DFT results

C10H11ClCuN4O (space group P-1, no. 2) by r2SCAN+rVV10 → Vzz(Cu) -15.1 ×10²¹ V/m², ηQ(Cu) 0.26, size of the Cu NMR quadrupolar coupling CQ 80.2 MHz, frequency of the uppermost Cu NQR line 40.5 MHz, Vzz(O) 20.8 ×10²¹ V/m², ηQ(O) 0.75
Hf3Zr3CuSb2 (space group P-62m, no. 189) by DFT-r2SCAN → Vzz(Sb) 2.55 ×10²¹ V/m², ηQ(Sb) 0.00, size of the Sb NMR quadrupolar coupling CQ 33.4 MHz, frequency of the uppermost Sb NQR line 10.0 MHz
Cr6Ni16Si7 G phase by DFT-r2SCAN → Vzz(Cr) 2.02 ×10²¹ V/m², ηQ(Cr) 0.13, size of the Cr NMR quadrupolar coupling CQ 7.33 MHz, frequency of the uppermost Cr NQR line 3.67 MHz
Hf2Ru5GeB2 (space group P4/mbm, no. 127) by DFT-r2SCAN → Vzz(Hf) -11.8 ×10²¹ V/m², ηQ(Hf) 0.27, size of the Hf NMR quadrupolar coupling CQ 963 MHz, frequency of the uppermost Hf NQR line 205 MHz, Vzz(Ge) 6.83 ×10²¹ V/m², ηQ(Ge) 0.00
Pd13Zn2 (space group P-1, no. 2) by DFT-r2SCAN → Vzz(Zn) -1.00 ×10²¹ V/m², ηQ(Zn) 0.52, size of the Zn NMR quadrupolar coupling CQ 2.95 MHz, frequency of the uppermost Zn NQR line 0.846 MHz
RbKZrBr6 (space group P-31c, no. 163) by r2SCAN+rVV10 → Vzz(Rb) 1.59 ×10²¹ V/m², ηQ(Rb) 0.00, size of the Rb NMR quadrupolar coupling CQ 5.13 MHz, frequency of the uppermost Rb NQR line 2.56 MHz, Vzz(K) 0.85 ×10²¹ V/m², ηQ(K) 0.00
NaAlVCl6 (space group P-31c, no. 163) by r2SCAN+U → Vzz(Na) -0.25 ×10²¹ V/m², ηQ(Na) 0.00, size of the Na NMR quadrupolar coupling CQ 0.617 MHz, frequency of the uppermost Na NQR line 0.309 MHz, Vzz(Al) 0.046 ×10²¹ V/m², ηQ(Al) 0.08
Ca2LaTi2O7 (space group I4/mmm, no. 139) by r2SCAN+U → Vzz(Ca) -4.20 ×10²¹ V/m², ηQ(Ca) 0.00, size of the Ca NMR quadrupolar coupling CQ 4.14 MHz, frequency of the uppermost Ca NQR line 0.887 MHz, Vzz(La) 1.44 ×10²¹ V/m², ηQ(La) 0.64
TiPdIn2 (space group Cmcm) by DFT-r2SCAN → Vzz(Ti) 0.49 ×10²¹ V/m², ηQ(Ti) 0.78, size of the Ti NMR quadrupolar coupling CQ 2.92 MHz, frequency of the uppermost Ti NQR line 0.586 MHz, Vzz(Pd) -1.94 ×10²¹ V/m², ηQ(Pd) 0.55
ZrPd5Sb (space group P4/mmm) by DFT-r2SCAN → Vzz(Zr) 0.44 ×10²¹ V/m², ηQ(Zr) 0.00, size of the Zr NMR quadrupolar coupling CQ 1.89 MHz, frequency of the uppermost Zr NQR line 0.566 MHz, Vzz(Sb) 2.82 ×10²¹ V/m², ηQ(Sb) 0.00
Sc4TaRh5 (space group P4/mmm, no. 123) by DFT-r2SCAN → Vzz(Ta) 3.81 ×10²¹ V/m², ηQ(Ta) 0.00, size of the Ta NMR quadrupolar coupling CQ 292 MHz, frequency of the uppermost Ta NQR line 62.6 MHz
BaTa2O6 (space group Pbam, no. 55) by DFT-r2SCAN → Vzz(Ba) 12.8 ×10²¹ V/m², ηQ(Ba) 0.09, size of the Ba NMR quadrupolar coupling CQ 73.0 MHz, frequency of the uppermost Ba NQR line 36.6 MHz, Vzz(Ta) 16.1 ×10²¹ V/m², ηQ(Ta) 0.72